First-principles data

HSE run on H interstitial at the interface of coherently strained Si0.5Ge0.5 on Si(001), 0.0 Å into the Si from interface 1, bonded to 1 Ge + 1 Si at charge +1, bonded to 1 Si at charge -1, Fermi level at the VBM of Si0.5Ge0.5, against H2 molecules (remark: one site in one model; not checked against measurements) finished: formation energy (q = +1) = 1.36 eV, formation energy (q = 0) = 1.82 eV, formation energy (q = -1) = 1.80 eV
r²SCAN run on Rh in Fm-3m, Rh vacancy (remark: this method missed its lab check on diffusion in compounds, but not in pure metals) finished: defect formation energy = 1.80 eV
rev-vdW-DF2 run on Ru(CH3C(O)CHC(CH2)O)(acac)(CO)2 adsorbed on Ru(0001) precovered with 15.7 Si per nm², 1.59 nm² cell, acac: acetylacetonate (remark: this method missed its lab check on clean surfaces; an adsorbed state may be short-lived; the search may have missed a lower arrangement of the layer) finished: E_form using solid Ru and CH4, H2O and H2 gases as references = 11.60 eV, change in adsorption energy relative to the clean surface (positive = weaker binding) = 1.09 eV
optB88-vdW//rev-vdW-DF2 run on Cu(cod) adsorbed on Al-terminated θ-CuAl2(001), cod: 1,5-cyclooctadiene (remark: the same calculation in rev-vdW-DF2 missed its lab check) finished: formation energy E_f with respect to solid copper and gaseous CH4 and H2 = 7.07 eV
HISS run on near-interfacial H_i defect in an a-Al2O3/a-InGaZnO4 stack, d = 2.1 Å from interface 1 into a-InGaZnO4, bonding: 1 O (q = +1), 1 Zn (q = -1), E_F = VBM of a-InGaZnO4, reference: molecular H2 (remark: one site in one model; not checked against measurements) finished: formation energy (q = +1) = -4.24 eV, formation energy (q = 0) = 2.41 eV, formation energy (q = -1) = 4.68 eV
HISS run on interstitial Cl in amorphous In-Ga-Zn oxide (In:Ga:Zn = 5:1:3), at a site where it rests at charge -1 as a chloride ion, with Cl bonded to Zn at 2.24 Å, Zn at 2.62 Å, In at 2.64 Å, Fermi level at the conduction band minimum, against ½Cl2 (remark: a learned potential made the glass; not checked against measurements; one site in one model; includes a lasting rearrangement of the glass) finished: defect formation energy, q = -1 = -1.31 eV
r2SCAN+rVV10//rev-vdW-DF2 run on Cp adsorbed on Mo/N-terminated β-Mo2N(001) (remark: the same calculation in rev-vdW-DF2 missed its lab check) finished: formation energy relative to CH4(g) and H2(g) = 4.45 eV
rev-vdW-DF2 run on SiF2CH3/MoSi2(10-11) (hexagonal phase, Si termination) (remark: this method missed its lab check; some starts fell apart, so it may be short-lived) finished: energy of formation from CH4(g), SiH4(g), HF(g) and H2(g) = -2.87 eV
HSE06 (relaxed in HSE06) run on F_i in a-In-Zn-O (In:Zn = 2:1), site where it relaxes to a fluoride ion in charge state -1, F coordinated to two In atoms at 2.08 and 2.12 Å, E_F at the CBM, relative to ½F2 (remark: a learned potential made the glass; not checked against measurements; one site in one model) finished: defect formation energy, q = -1 = -3.19 eV
RPBE//rev-vdW-DF2 run on Nb(N(CH3)2)3 adsorbed on NbSi2(10-12) terminated by a plane of Si atoms (remark: the same calculation in rev-vdW-DF2 missed its lab check) finished: E_form using solid Nb and CH4, NH3 and H2 gases as references = 5.47 eV
HSE run on substitutional fluorine impurity (F_O) in an amorphous oxide of In and Zn in the atomic ratio 1:2, O site, originally CN = 4 with r(O–Zn) = 1.96, 2.03 Å and r(O–In) = 2.06, 2.46 Å, E_C − E_F = 0, w.r.t. ½F2 and ½O2 (remark: a learned potential made the glass; not checked against measurements; one site in one model) finished: defect formation energy, q = +1 = -1.53 eV, defect formation energy, q = -1 = -0.03 eV
rev-vdW-DF2 run on CH3CHCH adsorbed on Ru/Si-terminated CsCl-type RuSi(110) (remark: this method missed its lab check) finished: formation energy relative to CH4(g) and H2(g) = 2.35 eV